Computed values

According to hybrid DFT (HSE06), Mg4AuV3O12 (space group I-42d) has a net moment of 0.0 μB per atom.
At the DFT (r2SCAN) level, Ag1 Al1 Te4 Zn2 (101) (space group I-42m) shows a surface energy of 0.4 J/m².
According to r2SCAN+rVV10, a (102)-oriented surface of SrZnO2 (strontium zincate) (space group Pnma) has a surface energy of 1.4 J/m².
According to DFT (r2SCAN), Li2 O5 Zn4 (space group I-4) has a net moment of 0.0 μB per atom.
According to DFT (r2SCAN), Sc3P2S (space group P-3m1) (spin-orbit: if heavy) has a resistivity at 300 K of a square wire 8 nm wide in r2SCAN, with any correction for spin-orbit coupling of 36.3 μΩ cm.
According to DFT (r2SCAN), Cs2 I1 N1 O3 (011) (space group Pnma) has a surface energy of 0.1 J/m².
At the r2SCAN+rVV10 level, La2Ga2As (space group R-3m) shows a net moment of 0.0 μB per atom.
According to DFT (r2SCAN), PaNiSn (space group F-43m) has a largest atomic moment of 0.58 μB, a magnetisation of 0.15 T, a size of the spin polarisation at Fermi level of 29 % and a lead of parallel spins over the best other order of 17.8 meV per magnetic atom.
At the DFT (r2SCAN) level, Cu3 In7 (111) (space group Im-3m) shows a work function of 4.0 eV.
At the Boltzmann equation in r2SCAN level, Ca1 I3 Na1 (space group Fddd) shows a share of the lattice thermal conductivity that is tunnelling between modes at 300 K by the Boltzmann equation in r2SCAN of 21.00 %, a ratio of the best direction's lattice thermal conductivity to the worst's at 300 K by the Boltzmann equation in r2SCAN of 1.51, a lattice thermal conductivity in its worst direction at 300 K by the Boltzmann equation in r2SCAN of 0.43 W/(m K), a mean width of the phonons, as a share of their frequency, at 300 K by the Boltzmann equation in r2SCAN of 5.90 % and a mean lattice thermal conductivity in r2SCAN at 300 K of 0.53 W/(m K).
According to DFT (r2SCAN), O6 Sn1 Sr1 Ti2 (space group R3m) has a net moment of 0.0 μB per atom.
According to DFT (r2SCAN), La1 O2 Te1 Y1 (space group I4mm) has a volume of 21 Å³ per atom.
At the DFT (r2SCAN) level, Ba1 Ca2 (space group P-3m1) shows a volume of 49 Å³ per atom.
According to DFT (r2SCAN), Au2S (space group Pn-3m) has a net moment of 0.0 μB per atom.
According to DD-r2SCANH with spin-orbit coupling, Ga3Mo2S7 (space group P-6) has a calculated band gap of 2.1 eV.
At the DFT (r2SCAN) level, Cs3 F8 Li2 Sc1 (space group P-3m1) shows an electronic permittivity of 2.22, a lowest optical vibration at Γ of -51 cm⁻¹ and a highest vibration at Γ, with the longitudinal shift of 636 cm⁻¹.
According to r2SCAN+rVV10, Ge3 Se10 Zn4 (space group I-42d) has a net moment of 0.0 μB per atom.
According to hybrid DFT (HSE06), Br5 Sn2 Tl1 (space group Pna2_1) has a calculated least direct gap of 3.12 eV.
According to DFT-PBEsol, Cu3 Mg2 Zn1 (space group P6_3/mmc) has a bulk modulus of 99 GPa.
According to Meep, on r2SCAN with the gap of HSE06, Co2 Fe4 Se5 Te1 (space group Pm) (gap: HSE06, wavelength: 193, period: 100, width: 30, height: 150) has a wire-grid extinction ratio at 193 nm of 42.8 dB and a wire-grid transmittance at 193 nm of 29 %.
According to r2SCAN+U, Ba2Sr2HgMn2O9 (space group P321) has a bulk modulus of 101 GPa.
According to DFT (r2SCAN), a (001)-oriented surface of LiNb3O8 (lithium triniobate) (space group P2_1/c) has a surface energy of 0.7 J/m².
According to DFT (r2SCAN), Ba1 Bi1 K1 O7 U1 (100) (space group Imma) has a surface energy of 1.0 J/m².
At the hybrid DFT (HSE06) level, Bi3 Sb1 Se3 (space group P2_1/m) shows a calculated least direct gap of 0.76 eV.
According to r2SCAN+D4, 3R-moly disulfide (space group R3m) has a shear modulus of 38 GPa and a Young's modulus of 92 GPa. When MoS2 (phase not stated) is measured, the Young's modulus is 270 GPa (single and few-layer).
According to DFT (r2SCAN), Pa3 Rh1 Sn3 Tc2 (space group P-62m) has an energy of formation of -0.5 eV per atom.
According to DFT (r2SCAN), Ag1 Cu2 Sc3 Se6 (001) (space group C2/m) has an ionization potential of 4.7 eV.
According to r2SCAN+rVV10, Cd2 Cl1 P1 (space group I-42d) has a change of the mean refractive index with pressure of 9.36 10⁻³ per GPa, a largest acousto-optic figure of merit for longitudinal sound of 10.79 10⁻¹⁵ s³/kg and a largest Brillouin figure n⁷p²/ρv of 257.3 10⁻⁹ m² s/kg.
At the hybrid DFT (HSE06) level, Al1 Hg1 Sb1 Te1 (space group Pmm2) shows a calculated least direct gap of 0.51 eV.
At the DFT (r2SCAN) level, TmTa5B12 (space group Pmmm) shows a density of 11.79 g/cm³ and a states at Fermi level of 0.259 per eV per atom.
At the r2SCAN+U level, Ca1 Cr1 O12 P3 Ti1 (space group R3c) shows a largest atomic moment of 2.39 μB, a magnetisation of 0.00 T and a lead of parallel spins over the best other order of -2 meV per magnetic atom.
According to r2SCAN+rVV10, Ca3Sc2S5 (space group C2/m) has a density of 3.04 g/cm³, an energy above competing phases of 50 meV/atom, a cohesive energy of 5.35 eV/atom and a states at Fermi level of 0.37 per eV per atom.